Relaxed structures from a DFT study of an ordered monolayer of the sulfonic acid C6H6O3S (R-SO3H → RSO3* + H*, R = phenyl, H* on a surface anion) on bare monoclinic ZrO2(001)

They can include metastable forms, forms that only their symmetry keeps from distorting, and reference structures, such as a clean host or a free molecule. Many lattices were held, and may come from another functional. Learned potentials proposed many of the starting structures, and made any amorphous part.

A slab (6 C, 6 H, 19 O, 1 S and 8 Zr atoms), relaxed in rev-vdW-DF2 with the first 6 atoms held:
40
Lattice="5.1277 0 0 0 5.2321 0 0 0 36" pbc="T T F"
O 4.068 3.734 1
O 1.314 1.067 1.239
Zr 2.827 5.001 1.897
Zr 0.121 2.426 2.085
O 1.55 3.726 2.686
O 3.697 1.302 2.989
O 3.973 3.989 3.597
O 0.918 1.594 4.007
Zr 2.514 2.829 4.504
Zr 4.813 0.215 4.84
O 1.272 4.201 5.328
O 3.248 1.31 5.773
O 3.658 3.881 6.211
O 0.474 0.959 6.741
Zr 2.119 4.982 7.172
Zr 4.392 2.398 7.517
O 0.923 3.542 7.963
O 2.827 1.313 8.435
O 3.257 3.982 8.901
O 5.121 1.674 9.441
Zr 1.722 2.712 9.848
Zr 3.92 0.237 10.219
O 0.603 4.347 10.626
O 2.255 1.069 10.918
H 1.237 5.074 10.953
O 3.157 3.573 11.555
O 4.522 1.581 12.13
S 3.954 2.839 12.67
H 2.065 0.595 13.071
O 4.914 3.741 13.253
C 2 1.282 13.911
C 2.79 2.432 13.954
H 0.47 0.151 14.895
C 1.102 1.039 14.951
C 2.722 3.318 15.036
H 3.36 4.202 15.056
C 1.015 1.921 16.029
C 1.833 3.053 16.076
H 0.303 1.729 16.835
H 1.772 3.746 16.918

A slab (6 C, 6 H, 19 O, 1 S and 8 Zr atoms), relaxed in rev-vdW-DF2 with the first 6 atoms held:
40
Lattice="5.1277 0 0 0 5.2321 0 0 0 36" pbc="T T F"
O 4.068 3.734 1
O 1.314 1.067 1.239
Zr 2.827 5.001 1.897
Zr 0.121 2.426 2.085
O 1.55 3.726 2.686
O 3.697 1.302 2.989
O 3.981 3.99 3.59
O 0.899 1.623 4.035
Zr 2.523 2.832 4.5
Zr 4.814 0.204 4.847
O 1.317 4.252 5.281
O 3.239 1.312 5.793
O 3.681 3.874 6.201
O 0.432 0.872 6.794
Zr 2.127 4.975 7.171
Zr 4.37 2.376 7.511
O 1.02 3.415 7.833
O 2.87 1.219 8.491
O 3.343 3.896 8.901
O 0.031 1.768 9.443
Zr 1.652 2.849 9.846
Zr 4.132 0.159 10.087
O 0.846 4.607 10.254
O 2.841 1.541 11.076
H 2.917 1.713 12.049
O 3.847 4.274 11.96
O 0.672 2.754 12.157
S 4.644 3.338 12.854
H 1.715 5.204 13.049
O 3.75 2.349 13.446
C 1.175 5.202 13.999
C 0.085 4.352 14.186
H 2.401 1.479 14.91
C 1.554 0.808 15.048
C 4.501 4.315 15.39
H 3.65 3.642 15.498
C 0.852 0.787 16.256
C 4.894 5.157 16.429
H 1.153 1.455 17.068
H 4.343 5.143 17.372

A slab (6 C, 6 H, 19 O, 1 S and 8 Zr atoms), relaxed in rev-vdW-DF2 with the first 6 atoms held:
40
Lattice="5.1277 0 0 0 5.2321 0 0 0 36" pbc="T T F"
O 4.068 3.734 1
O 1.314 1.067 1.239
Zr 2.827 5.001 1.897
Zr 0.121 2.426 2.085
O 1.55 3.726 2.686
O 3.697 1.302 2.989
O 3.968 3.986 3.603
O 0.931 1.578 3.99
Zr 2.511 2.825 4.508
Zr 4.817 0.217 4.836
O 1.25 4.174 5.352
O 3.262 1.31 5.765
O 3.645 3.886 6.225
O 0.509 1.002 6.705
Zr 2.11 4.981 7.18
Zr 4.403 2.398 7.518
O 0.874 3.614 8.033
O 2.839 1.307 8.416
O 3.256 3.96 8.92
O 0.038 1.608 9.395
Zr 1.734 2.696 9.855
Zr 3.926 0.232 10.207
O 0.562 4.243 10.733
O 2.346 1.132 10.916
O 3.136 3.61 11.66
H 0.754 4.345 11.697
O 4.573 1.624 12.152
S 3.978 2.858 12.707
H 2.107 0.642 13.069
O 4.954 3.771 13.284
C 2.058 1.288 13.945
C 2.862 2.426 14.021
H 0.529 0.141 14.916
C 1.171 1.02 14.988
C 2.815 3.282 15.126
H 3.46 4.161 15.163
C 1.106 1.87 16.094
C 1.932 2.995 16.166
H 0.401 1.658 16.902
H 1.884 3.662 17.029

A slab (12 C, 12 H, 54 O, 2 S and 24 Zr atoms), relaxed in rev-vdW-DF2 with the first 18 atoms held:
104
Lattice="-10.2553 5.2321 0 -5.1277 -5.2321 0 0 0 36" pbc="T T F"
O -11.315 -1.499 1
O -6.187 -1.498 1
O -11.315 3.734 1
O -14.069 1.067 1.239
O -8.942 1.067 1.239
O -3.814 1.067 1.239
Zr -12.556 -0.231 1.897
Zr -7.429 -0.231 1.897
Zr -2.301 -0.231 1.897
Zr -5.007 -2.806 2.085
Zr -10.134 2.426 2.085
Zr -5.007 2.426 2.085
O -8.705 -1.506 2.686
O -3.577 -1.506 2.686
O -8.705 3.726 2.686
O -6.558 -3.93 2.989
O -11.686 1.302 2.989
O -6.558 1.302 2.989
O -11.429 -1.244 3.634
O -6.293 -1.247 3.583
O -11.412 3.975 3.6
O -4.173 -3.68 3.964
O -9.315 1.554 3.983
O -4.188 1.573 3.958
Zr -7.753 -2.402 4.495
Zr -2.623 -2.403 4.507
Zr -7.759 2.821 4.535
Zr -5.418 -5.023 4.82
Zr -5.457 0.239 4.809
Zr -10.571 0.225 4.852
O -3.897 -1.046 5.334
O -9.057 -1.102 5.415
O -9.044 4.11 5.431
O -6.967 -3.923 5.726
O -12.113 1.314 5.77
O -7.003 1.308 5.766
O -6.627 -1.334 6.155
O -1.502 -1.347 6.214
O -11.759 -1.337 6.29
O -4.565 -4.178 6.633
O -4.59 1.099 6.624
O -9.708 1.073 6.704
Zr -3.025 -0.206 7.133
Zr -8.145 -0.256 7.178
Zr -13.291 -0.231 7.223
Zr -5.838 -2.812 7.452
Zr -10.992 2.413 7.525
Zr -5.809 2.417 7.57
O -4.296 -1.522 8.003
O -9.425 -1.507 8.229
O -9.601 3.877 8.225
O -7.419 -3.877 8.329
O -12.504 1.312 8.405
O -7.388 1.29 8.425
O -6.94 -1.332 8.748
O -1.921 -1.272 8.871
O -12.188 -1.247 9.002
O -5.002 -3.65 9.292
O -4.922 1.488 9.292
O -10.153 1.54 9.415
Zr -8.371 -2.669 9.774
Zr -3.558 -2.254 9.899
Zr -8.475 2.661 9.92
Zr -0.604 -0.156 10.008
Zr -6.282 0.139 10.127
Zr -11.639 0.434 10.25
O -4.743 -0.979 10.817
O -7.176 -4.088 10.95
O -13.16 1.356 10.934
O -9.397 4.136 10.905
O -7.801 -1.105 11.073
O -7.356 1.55 11.08
O -1.851 -1.475 11.543
O -11.216 -1.102 11.728
O -4.495 2.278 11.75
H -2.427 0.885 11.812
H -8.159 -0.904 11.969
O -10.782 1.726 12.086
S -10.309 -1.933 12.59
S -11.5 2.896 12.661
H -3.956 -1.32 13.023
O -9.377 -1.11 13.348
H -8.049 3.432 13.26
C -3.832 -2.231 13.611
C -12.894 2.28 13.572
O -10.703 3.696 13.559
C -6.193 2.399 13.717
C -7.552 2.67 13.864
H -11.788 0.541 14.231
C -12.731 1.091 14.286
H -4.482 1.213 14.328
C -4.901 -2.74 14.352
H -5.853 -2.204 14.353
C -5.548 1.405 14.464
C -8.281 1.917 14.786
H -9.349 2.113 14.894
C -13.801 0.606 15.036
C -4.759 -3.935 15.06
C -6.294 0.661 15.376
C -7.659 0.915 15.532
H -5.603 -4.345 15.618
H -13.697 -0.335 15.579
H -5.805 -0.121 15.96
H -8.246 0.317 16.233

A slab (12 C, 12 H, 54 O, 2 S and 24 Zr atoms), relaxed in rev-vdW-DF2 with the first 18 atoms held:
104
Lattice="-10.2553 5.2321 0 -5.1277 -5.2321 0 0 0 36" pbc="T T F"
O -11.315 -1.499 1
O -6.187 -1.498 1
O -11.315 3.734 1
O -14.069 1.067 1.239
O -8.942 1.067 1.239
O -3.814 1.067 1.239
Zr -12.556 -0.231 1.897
Zr -7.429 -0.231 1.897
Zr -2.301 -0.231 1.897
Zr -5.007 -2.806 2.085
Zr -10.134 2.426 2.085
Zr -5.007 2.426 2.085
O -8.705 -1.506 2.686
O -3.577 -1.506 2.686
O -8.705 3.726 2.686
O -6.558 -3.93 2.989
O -11.686 1.302 2.989
O -6.558 1.302 2.989
O -11.414 -1.248 3.615
O -6.291 -1.245 3.589
O -11.417 3.983 3.602
O -4.195 -3.654 3.982
O -9.319 1.56 3.994
O -4.19 1.572 3.966
Zr -7.746 -2.408 4.501
Zr -2.624 -2.4 4.507
Zr -7.742 2.814 4.514
Zr -5.435 -5.012 4.824
Zr -10.57 0.214 4.85
Zr -5.447 0.229 4.822
O -3.883 -1.041 5.348
O -9.014 4.158 5.347
O -9.035 -1.096 5.398
O -6.99 -3.927 5.761
O -12.126 1.306 5.76
O -7.005 1.295 5.772
O -11.746 -1.356 6.247
O -6.605 -1.352 6.173
O -1.498 -1.359 6.222
O -4.582 1.093 6.644
O -4.607 -4.217 6.672
O -9.751 1.017 6.73
Zr -13.302 -0.27 7.167
Zr -8.136 -0.259 7.172
Zr -3.009 -0.195 7.151
Zr -5.82 -2.802 7.511
Zr -11.029 2.384 7.516
Zr -5.821 2.413 7.568
O -4.265 -1.519 8.023
O -9.487 3.664 8.041
O -9.434 -1.501 8.2
O -7.374 -3.915 8.437
O -12.564 1.283 8.391
O -7.406 1.286 8.427
O -6.948 -1.319 8.763
O -12.189 -1.276 8.945
O -1.873 -1.274 8.905
O -4.931 1.52 9.298
O -4.96 -3.609 9.363
O -10.215 1.531 9.529
Zr -8.411 -2.586 9.805
Zr -8.554 2.716 9.868
Zr -3.559 -2.191 9.976
Zr -0.798 0.015 10.106
Zr -6.332 0.22 10.135
Zr -11.735 0.395 10.149
O -4.824 -0.938 10.811
O -9.455 4.275 10.765
O -7.939 -0.925 11.017
O -7.146 -3.768 11.067
O -12.966 1.535 11.053
O -7.375 1.696 11.058
O -2.048 -1.166 11.566
O -9.724 -2.796 11.724
O -11.139 -0.805 11.813
H -8.248 -0.744 11.937
H -7.45 -3.973 11.999
S -10.306 -1.767 12.626
S -2.086 -1.013 13.111
H -8.035 3.803 13.21
H -4.946 -0.888 13.314
O -9.3 -1.049 13.395
O -2.605 0.327 13.406
O -11.041 3.884 13.644
C -3.262 -2.168 13.743
C -6.274 2.635 13.72
C -4.616 -1.821 13.768
C -7.616 3.001 13.823
H -11.99 1.63 14.271
C -13.054 1.873 14.308
C -5.523 -2.687 14.377
H -6.586 -2.436 14.392
H -4.666 1.327 14.364
C -5.72 1.594 14.474
C -8.428 2.293 14.71
H -9.482 2.563 14.784
C -13.97 1.026 14.926
C -5.07 -3.87 14.964
C -6.551 0.895 15.348
H -5.782 -4.546 15.439
H -13.625 0.094 15.379
C -7.9 1.242 15.462
H -6.141 0.07 15.933
H -8.549 0.679 16.135

A slab (12 C, 12 H, 54 O, 2 S and 24 Zr atoms), relaxed in rev-vdW-DF2 with the first 18 atoms held:
104
Lattice="-10.2553 5.2321 0 -5.1277 -5.2321 0 0 0 36" pbc="T T F"
O -11.315 -1.499 1
O -6.187 -1.498 1
O -11.315 3.734 1
O -14.069 1.067 1.239
O -8.942 1.067 1.239
O -3.814 1.067 1.239
Zr -12.556 -0.231 1.897
Zr -7.429 -0.231 1.897
Zr -2.301 -0.231 1.897
Zr -5.007 -2.806 2.085
Zr -10.134 2.426 2.085
Zr -5.007 2.426 2.085
O -8.705 -1.506 2.686
O -3.577 -1.506 2.686
O -8.705 3.726 2.686
O -6.558 -3.93 2.989
O -11.686 1.302 2.989
O -6.558 1.302 2.989
O -6.294 -1.259 3.611
O -11.414 -1.244 3.607
O -11.416 3.988 3.612
O -4.191 -3.66 3.985
O -9.329 1.588 3.995
O -4.183 1.567 3.962
Zr -7.755 -2.405 4.518
Zr -2.618 -2.407 4.51
Zr -7.758 2.842 4.509
Zr -5.438 -5.007 4.842
Zr -10.571 0.226 4.838
Zr -5.441 0.224 4.811
O -3.897 -1.08 5.357
O -9.005 -1.043 5.351
O -9.008 4.187 5.364
O -6.988 -3.913 5.78
O -12.115 1.325 5.772
O -6.988 1.324 5.752
O -11.741 -1.323 6.224
O -1.488 -1.334 6.241
O -6.623 -1.338 6.266
O -4.587 1.043 6.603
O -4.603 -4.202 6.708
O -9.743 1.01 6.717
Zr -8.165 -0.254 7.207
Zr -3.049 -0.251 7.168
Zr -13.26 -0.224 7.203
Zr -5.852 2.388 7.45
Zr -5.874 -2.85 7.542
Zr -10.957 2.421 7.536
O -9.383 -1.653 7.999
O -9.336 3.617 8.046
O -4.326 -1.563 8.071
O -7.409 -3.97 8.448
O -12.455 1.277 8.445
O -7.379 1.317 8.411
O -1.933 -1.281 8.897
O -12.078 -1.282 8.97
O -7.048 -1.32 9.015
O -4.903 1.414 9.171
O -5.024 -3.694 9.375
O -10.139 1.665 9.433
Zr -8.612 -2.557 9.895
Zr -3.503 -2.418 9.931
Zr -8.442 2.697 9.904
Zr -6.116 0.166 10.127
Zr -1.172 0.193 10.144
Zr -11.431 0.304 10.224
O -9.494 -0.771 10.639
O -9.596 4.347 10.742
O -4.752 -1.125 10.835
H -8.845 -0.047 10.927
O -13.076 1.14 10.946
H -14.091 -0.136 11.011
O -7.686 1.109 10.974
O -7.422 -3.697 11.051
O -1.987 -1.553 11.522
O -12.026 -1.518 11.638
O -5.089 2.01 11.666
O -10.722 1.777 12.061
S -5.892 2.955 12.517
S -11.535 2.879 12.638
H -4.083 -1.645 13.015
O -10.229 -1.377 13.318
O -10.802 3.783 13.49
C -3.851 -2.521 13.623
C -6.831 1.931 13.605
C -12.835 2.137 13.587
H -8.568 3.225 13.579
H -5.209 0.507 13.807
C -8.097 2.342 14.011
C -6.21 0.797 14.136
H -11.529 0.537 14.246
C -12.518 0.994 14.326
C -4.839 -3.138 14.394
H -5.857 -2.742 14.377
C -8.768 1.585 14.971
C -6.897 0.052 15.095
C -13.506 0.422 15.127
C -4.539 -4.272 15.151
H -9.766 1.896 15.287
H -6.428 -0.834 15.525
C -8.175 0.442 15.507
H -5.32 -4.758 15.737
H -13.274 -0.474 15.706
H -8.711 -0.155 16.247
